harmonic transition-state theory on optB88-vdW//rev-vdW-DF2 gives side-chain bond scission in cyclo[C(C(C)(CH3))CHCC(C)CHCH]* to form cyclo[C(C(C)(CH2))CHCC(C)CHCH]* and H* on Ru(10-11) (remark: the same calculation in rev-vdW-DF2 missed its lab check on barriers) a log10 of the rate constant of the forward reaction in s⁻¹ at 200 °C of 4.3, a log10 of the rate constant of the forward reaction in s⁻¹ at 300 °C of 5.8, a log10 of the rate constant of the forward reaction in s⁻¹ at 400 °C of 6.9 and a log₁₀(k_−1/s⁻¹), reverse step, per site with θ = 1 for each reacting adsorbate, T = 300 °C of 6.2.

harmonic transition-state theory on r2SCAN+rVV10//rev-vdW-DF2 gives the reaction Ru(acac)3* → Ru(CH3C(O)CC(CH3)O)(acac)2* + H* on Al-terminated RuAl(100) precovered with 1.2 acac per nm² (1.61 nm² cell, acac: acetylacetonate) (remark: the same calculation in rev-vdW-DF2 missed its lab check on clean surfaces' barriers; the barrier may be too high, as the path starts above the reactants' lowest state; may be too fast, as any rise to the separated fragments isn't counted) a log10 of the rate constant of the forward reaction in s⁻¹ at 200 °C of -11.6, a log10 of the rate constant of the forward reaction in s⁻¹ at 300 °C of -7.5 and a log10 of the rate constant of the forward reaction in s⁻¹ at 400 °C of -4.6.

harmonic transition-state theory on r2SCAN+rVV10//rev-vdW-DF2 predicts that the reaction Al(C2H5)Cl2* → AlCl2* + C2H5* on Al-terminated Al3Ta(110) (remark: the same calculation in rev-vdW-DF2 missed its lab check on barriers; the saddle is mainly another motion than the bond's breaking) has a log10 of the rate constant of the forward reaction in s⁻¹ at 200 °C of 4.7, a log10 of the rate constant of the forward reaction in s⁻¹ at 300 °C of 6.1, a log10 of the rate constant of the forward reaction in s⁻¹ at 400 °C of 7.0, a log₁₀(k_−1/s⁻¹), reverse step, per site with θ = 1 for each reacting adsorbate, T = 300 °C of 11.2 and a log10 of the reaction probability per gas-surface collision at 300 °C of 0.0.

harmonic transition-state theory on RPBE//rev-vdW-DF2 predicts that RhCl(PF3)(a) → RhCl(a) + PF3(a), RhAl(110), Al/Rh termination has a log10 of the rate constant of the forward reaction in s⁻¹ at 200 °C of 4.4, a log10 of the rate constant of the forward reaction in s⁻¹ at 300 °C of 5.8, a log10 of the rate constant of the forward reaction in s⁻¹ at 400 °C of 6.8 and a log₁₀(k_−1/s⁻¹), reverse step, per site with θ = 1 for each reacting adsorbate, T = 300 °C of 8.0.

harmonic transition-state theory on RPBE//rev-vdW-DF2 predicts that the step Mo(CH2CHCH2)* + O* ⟶ CH2CH(CH2)O* + Mo* on the Mo(110) slab (remark: only an estimate, as no saddle converged) has a log10 of the forward reaction rate per site in s⁻¹ at unit coverages and 200 °C of -8.7, a log10 of the forward reaction rate per site in s⁻¹ at unit coverages and 300 °C of -4.8, a log10 of the forward reaction rate per site in s⁻¹ at unit coverages and 400 °C of -2.1 and a log₁₀(k_−1/s⁻¹), reverse step, per site with θ = 1 for each reacting adsorbate, T = 300 °C of 11.0.

harmonic transition-state theory on optB88-vdW//rev-vdW-DF2 predicts that the reaction AlH2* + CuI* → AlH2I* + Cu* on Cu(111) (remark: the same calculation in rev-vdW-DF2 missed its lab check on barriers; close to its periodic image, so may depend on the cell's size; a lower minimum lies just before the saddle) has a log10 of the forward reaction rate per site in s⁻¹ at unit coverages and 200 °C of 12.8, a log10 of the forward reaction rate per site in s⁻¹ at unit coverages and 300 °C of 12.7 and a log10 of the forward reaction rate per site in s⁻¹ at unit coverages and 400 °C of 12.6.

harmonic transition-state theory on r2SCAN+rVV10//rev-vdW-DF2 gives the reaction SiHCH2CHCH2* → CH2CHCH2* + SiH* on Ni/Si-terminated NiSi(111) (remark: the same calculation in rev-vdW-DF2 missed its lab check on barriers; the surface itself rearranges) a log10 of the rate constant of the forward reaction in s⁻¹ at 200 °C of 3.6, a log10 of the rate constant of the forward reaction in s⁻¹ at 300 °C of 5.4 and a log10 of the rate constant of the forward reaction in s⁻¹ at 400 °C of 6.7.

harmonic transition-state theory on optB88-vdW//rev-vdW-DF2 predicts that SiH2F* ⟶ SiH2* + F* at the Si-terminated (011) facet of PtSi (lattice constants b < a < c) (remark: the same calculation in rev-vdW-DF2 missed its lab check on barriers) has a log10 of the rate constant of the forward reaction in s⁻¹ at 200 °C of 5.7, a log10 of the rate constant of the forward reaction in s⁻¹ at 300 °C of 6.8, a log10 of the rate constant of the forward reaction in s⁻¹ at 400 °C of 7.6 and a log₁₀(k_−1/s⁻¹), reverse step, per site with θ = 1 for each reacting adsorbate, T = 300 °C of 4.9.

harmonic transition-state theory on RPBE//rev-vdW-DF2 gives the reaction MoOCl3* → MoOCl2* + Cl* on Mo/N-terminated β-Mo2N(001) (remark: it probably has a faster way to split) a log10 of the rate constant of the forward reaction in s⁻¹ at 200 °C of 9.0, a log10 of the rate constant of the forward reaction in s⁻¹ at 300 °C of 9.7, a log10 of the rate constant of the forward reaction in s⁻¹ at 400 °C of 10.2, a log₁₀(k_−1/s⁻¹), reverse step, per site with θ = 1 for each reacting adsorbate, T = 300 °C of 10.5 and a log10 of the reaction probability per gas-surface collision at 300 °C of 0.0.

harmonic transition-state theory on RPBE//rev-vdW-DF2 predicts that breakdown of CH3CO already adsorbed on iridium (111) into CH3* and CO* has a log10 of the rate constant of the forward reaction in s⁻¹ at 200 °C of -0.3, a log10 of the rate constant of the forward reaction in s⁻¹ at 300 °C of 2.0, a log10 of the rate constant of the forward reaction in s⁻¹ at 400 °C of 3.7 and a log₁₀(k_−1/s⁻¹), reverse step, per site with θ = 1 for each reacting adsorbate, T = 300 °C of -5.1.

harmonic transition-state theory on RPBE//rev-vdW-DF2 gives the reaction CH2NC* → CHNC* + H* on Sc/Si-terminated ScSi(010) (axes c < a < b) a log10 of the rate constant of the forward reaction in s⁻¹ at 200 °C of 2.5, a log10 of the rate constant of the forward reaction in s⁻¹ at 300 °C of 4.4 and a log10 of the rate constant of the forward reaction in s⁻¹ at 400 °C of 5.7.

harmonic transition-state theory on r2SCAN+rVV10//rev-vdW-DF2 gives the fragmentation of surface-bound CHNH2 into surface-bound NH2 and CH on the silicon-terminated (10-11) face of MoSi2 in its hexagonal form (remark: the same calculation in rev-vdW-DF2 missed its lab check on barriers) a log10 of the rate constant of the forward reaction in s⁻¹ at 200 °C of 6.1, a log10 of the rate constant of the forward reaction in s⁻¹ at 300 °C of 7.4, a log10 of the rate constant of the forward reaction in s⁻¹ at 400 °C of 8.3 and a log₁₀(k_−1/s⁻¹), reverse step, per site with θ = 1 for each reacting adsorbate, T = 300 °C of -4.9.

harmonic transition-state theory on r2SCAN+rVV10//rev-vdW-DF2 predicts that the reaction W(N(CH3)2)* + H* → W* + HN(CH3)2* on W(110) (remark: the same calculation in rev-vdW-DF2 missed its lab check on barriers; the saddle is only one stage's, and another may be higher; DFT didn't follow the whole path) has a log10 of the forward reaction rate per site in s⁻¹ at unit coverages and 200 °C of -1.7, a log10 of the forward reaction rate per site in s⁻¹ at unit coverages and 300 °C of 1.0, a log10 of the forward reaction rate per site in s⁻¹ at unit coverages and 400 °C of 2.9 and a log₁₀(k_−1/s⁻¹), reverse step, per site with θ = 1 for each reacting adsorbate, T = 300 °C of 8.0.

harmonic transition-state theory on rev-vdW-DF2 gives the reaction Ni(tmeda)Cl* + AlH(CH3)2Cl* → Ni(tmeda)(CH3)Cl* + AlH(CH3)Cl* on Al/Ni-terminated NiAl(110) (tmeda: tetramethylethylenediamine) (remark: this method missed its lab check on barriers; only an estimate, as no saddle converged; further bonds break past the saddle) a log10 of the forward reaction rate per site in s⁻¹ at unit coverages and 200 °C of -0.6, a log10 of the forward reaction rate per site in s⁻¹ at unit coverages and 300 °C of 1.8 and a log10 of the forward reaction rate per site in s⁻¹ at unit coverages and 400 °C of 3.4.

harmonic transition-state theory on rev-vdW-DF2 gives the Al(CH3)3* → Al(CH3)2* + CH3* reaction on aluminum-terminated γ-TiAl(110) (remark: this method missed its lab check on barriers) a log10 of the rate constant of the forward reaction in s⁻¹ at 200 °C of 11.7, a log10 of the rate constant of the forward reaction in s⁻¹ at 300 °C of 11.8, a log10 of the rate constant of the forward reaction in s⁻¹ at 400 °C of 11.8, a log₁₀(k_−1/s⁻¹), reverse step, per site with θ = 1 for each reacting adsorbate, T = 300 °C of 11.1 and a log10 of the reaction probability per gas-surface collision at 300 °C of 0.0.

harmonic transition-state theory on r2SCAN+rVV10//rev-vdW-DF2 gives the reaction HN(CH3)2* → CH3NHCH2* + H* on Si-terminated CoSi2(111) (remark: the same calculation in rev-vdW-DF2 missed its lab check on barriers) a log10 of the rate constant of the forward reaction in s⁻¹ at 200 °C of 1.3, a log10 of the rate constant of the forward reaction in s⁻¹ at 300 °C of 3.2, a log10 of the rate constant of the forward reaction in s⁻¹ at 400 °C of 4.5, a log₁₀(k_−1/s⁻¹), reverse step, per site with θ = 1 for each reacting adsorbate, T = 300 °C of 4.8 and a log10 of the reaction probability per gas-surface collision at 300 °C of -2.0.

harmonic transition-state theory on RPBE//rev-vdW-DF2 predicts that CH3CCH* → CH3CC* + H* on the Si-terminated Mo3Si(110) surface has a log10 of the rate constant of the forward reaction in s⁻¹ at 200 °C of 2.5, a log10 of the rate constant of the forward reaction in s⁻¹ at 300 °C of 4.4, a log10 of the rate constant of the forward reaction in s⁻¹ at 400 °C of 5.7, a log₁₀(k_−1/s⁻¹), reverse step, per site with θ = 1 for each reacting adsorbate, T = 300 °C of 9.9 and a log10 of the reaction probability per gas-surface collision at 300 °C of -1.5.

harmonic transition-state theory on RPBE//rev-vdW-DF2 gives the reaction CHCHCH* → CHCHC* + H* on Rh(211) a log10 of the rate constant of the forward reaction in s⁻¹ at 200 °C of 12.5, a log10 of the rate constant of the forward reaction in s⁻¹ at 300 °C of 12.6, a log10 of the rate constant of the forward reaction in s⁻¹ at 400 °C of 12.7 and a log₁₀(k_−1/s⁻¹), reverse step, per site with θ = 1 for each reacting adsorbate, T = 300 °C of 6.4.

harmonic transition-state theory on RPBE//rev-vdW-DF2 predicts that the reaction Ir(acac)3* → Ir(acac)2* + acac* on Si-terminated IrSi(011) (axes b < a < c) (acac: acetylacetonate) (remark: DFT didn't follow the whole path; the reactant is unbound in this method, so this means little) has a log10 of the rate constant of the forward reaction in s⁻¹ at 200 °C of -2.3, a log10 of the rate constant of the forward reaction in s⁻¹ at 300 °C of 0.3 and a log10 of the rate constant of the forward reaction in s⁻¹ at 400 °C of 2.2.

harmonic transition-state theory on optB88-vdW//rev-vdW-DF2 predicts that the bond-breaking step that turns adsorbed CH3CH(CH3)NC(CH3)N into adsorbed CH3CH(CH2)NC(CH3)N plus hydrogen adatom on Al/Co-terminated CoAl(110) (remark: the same calculation in rev-vdW-DF2 missed its lab check on barriers) has a log10 of the rate constant of the forward reaction in s⁻¹ at 200 °C of 5.6, a log10 of the rate constant of the forward reaction in s⁻¹ at 300 °C of 6.7, a log10 of the rate constant of the forward reaction in s⁻¹ at 400 °C of 7.4 and a log₁₀(k_−1/s⁻¹), reverse step, per site with θ = 1 for each reacting adsorbate, T = 300 °C of 4.5.

harmonic transition-state theory on RPBE//rev-vdW-DF2 predicts that the surface reaction NH2* + O* → NH* + OH* on the Al-terminated Al3Ti(110) surface has a log10 of the forward reaction rate per site in s⁻¹ at unit coverages and 200 °C of 4.0, a log10 of the forward reaction rate per site in s⁻¹ at unit coverages and 300 °C of 5.5, a log10 of the forward reaction rate per site in s⁻¹ at unit coverages and 400 °C of 6.6 and a log₁₀(k_−1/s⁻¹), reverse step, per site with θ = 1 for each reacting adsorbate, T = 300 °C of 9.9.

harmonic transition-state theory on RPBE//rev-vdW-DF2 predicts that the bond-breaking step that turns adsorbed CH3N(CH2)CH2 into adsorbed CH3N(CH)CH2 plus hydrogen adatom on Al/Ir-terminated IrAl(110) has a log10 of the rate constant of the forward reaction in s⁻¹ at 200 °C of 2.3, a log10 of the rate constant of the forward reaction in s⁻¹ at 300 °C of 4.1, a log10 of the rate constant of the forward reaction in s⁻¹ at 400 °C of 5.5 and a log₁₀(k_−1/s⁻¹), reverse step, per site with θ = 1 for each reacting adsorbate, T = 300 °C of -2.2.

harmonic transition-state theory on rev-vdW-DF2 predicts that the reaction Al(N(CH3)2)2I* → Al(N(CH3)2)I* + N(CH3)2* on Al-terminated θ-CuAl2(001) (remark: this method missed its lab check on barriers) has a log10 of the rate constant of the forward reaction in s⁻¹ at 200 °C of 4.1, a log10 of the rate constant of the forward reaction in s⁻¹ at 300 °C of 5.8, a log10 of the rate constant of the forward reaction in s⁻¹ at 400 °C of 7.0, a log₁₀(k_−1/s⁻¹), reverse step, per site with θ = 1 for each reacting adsorbate, T = 300 °C of 6.3 and a log10 of the reaction probability per gas-surface collision at 300 °C of 0.0.

harmonic transition-state theory on r2SCAN+rVV10//rev-vdW-DF2 predicts that Mo(CO)* dissociation to Mo* + CO* over Si-terminated Mo5Si3(110) (remark: the same calculation in rev-vdW-DF2 missed its lab check on barriers) has a log10 of the rate constant of the forward reaction in s⁻¹ at 200 °C of -4.0, a log10 of the rate constant of the forward reaction in s⁻¹ at 300 °C of -0.9, a log10 of the rate constant of the forward reaction in s⁻¹ at 400 °C of 1.2 and a log₁₀(k_−1/s⁻¹), reverse step, per site with θ = 1 for each reacting adsorbate, T = 300 °C of 5.9.

harmonic transition-state theory on optB88-vdW//rev-vdW-DF2 predicts that the elementary step HCN* + * → CN* + H* on C54-TiSi2(111) with Si termination (remark: the same calculation in rev-vdW-DF2 missed its lab check on barriers) has a log10 of the rate constant of the forward reaction in s⁻¹ at 200 °C of -0.6, a log10 of the rate constant of the forward reaction in s⁻¹ at 300 °C of 1.9, a log10 of the rate constant of the forward reaction in s⁻¹ at 400 °C of 3.6 and a log10 of the reaction probability per gas-surface collision at 300 °C of -1.2.

harmonic transition-state theory on r2SCAN+rVV10//rev-vdW-DF2 predicts that the reaction CH3CH2CH2CH* → CH3CH2CH2C* + H* on Si-terminated TiSi(210) (axes b < c < a) (remark: the same calculation in rev-vdW-DF2 missed its lab check on barriers) has a log10 of the rate constant of the forward reaction in s⁻¹ at 200 °C of 3.9, a log10 of the rate constant of the forward reaction in s⁻¹ at 300 °C of 5.6, a log10 of the rate constant of the forward reaction in s⁻¹ at 400 °C of 6.7 and a log₁₀(k_−1/s⁻¹), reverse step, per site with θ = 1 for each reacting adsorbate, T = 300 °C of 8.2.

harmonic transition-state theory on r2SCAN+rVV10//rev-vdW-DF2 predicts that the reaction Co(tmeda)Cl* → Co(tmeda)* + Cl* on Co/Si-terminated CoSi(100) (tmeda: tetramethylethylenediamine) (remark: the same calculation in rev-vdW-DF2 missed its lab check on barriers; the slab's lower magnetic state isn't used) has a log10 of the rate constant of the forward reaction in s⁻¹ at 200 °C of 8.6, a log10 of the rate constant of the forward reaction in s⁻¹ at 300 °C of 9.6, a log10 of the rate constant of the forward reaction in s⁻¹ at 400 °C of 10.1 and a log₁₀(k_−1/s⁻¹), reverse step, per site with θ = 1 for each reacting adsorbate, T = 300 °C of 13.0.

harmonic transition-state theory on RPBE//rev-vdW-DF2 predicts that the elementary step CH3NCH* → CH3N* + CH* over silicon-terminated ZrSi2(021) indexed with c < a < b has a log10 of the rate constant of the forward reaction in s⁻¹ at 200 °C of 1.3, a log10 of the rate constant of the forward reaction in s⁻¹ at 300 °C of 3.3, a log10 of the rate constant of the forward reaction in s⁻¹ at 400 °C of 4.7 and a log₁₀(k_−1/s⁻¹), reverse step, per site with θ = 1 for each reacting adsorbate, T = 300 °C of -4.1.

harmonic transition-state theory on r2SCAN+rVV10//rev-vdW-DF2 predicts that the dissociation of adsorbed BO into adsorbed B and O on the Ru/Si-terminated (110) surface of CsCl-type RuSi (remark: the same calculation in rev-vdW-DF2 missed its lab check on barriers; the surface itself rearranges) has a log10 of the rate constant of the forward reaction in s⁻¹ at 200 °C of -12.1, a log10 of the rate constant of the forward reaction in s⁻¹ at 300 °C of -7.9, a log10 of the rate constant of the forward reaction in s⁻¹ at 400 °C of -5.0 and a log₁₀(k_−1/s⁻¹), reverse step, per site with θ = 1 for each reacting adsorbate, T = 300 °C of 3.3.

harmonic transition-state theory on optB88-vdW//rev-vdW-DF2 predicts that the reaction OSiO* → SiO* + O* on Si-terminated TaSi2(10-12) (remark: the same calculation in rev-vdW-DF2 missed its lab check on barriers) has a log10 of the rate constant of the forward reaction in s⁻¹ at 200 °C of 7.1, a log10 of the rate constant of the forward reaction in s⁻¹ at 300 °C of 8.1 and a log10 of the rate constant of the forward reaction in s⁻¹ at 400 °C of 8.8.

harmonic transition-state theory on r2SCAN+rVV10//rev-vdW-DF2 gives CH2CHC(a) → CHCHC(a) + H(a) on the Co(0001) facet (remark: the same calculation in rev-vdW-DF2 missed its lab check on barriers) a log10 of the rate constant of the forward reaction in s⁻¹ at 200 °C of 7.3, a log10 of the rate constant of the forward reaction in s⁻¹ at 300 °C of 8.3, a log10 of the rate constant of the forward reaction in s⁻¹ at 400 °C of 9.1 and a log₁₀(k_−1/s⁻¹), reverse step, per site with θ = 1 for each reacting adsorbate, T = 300 °C of 8.3.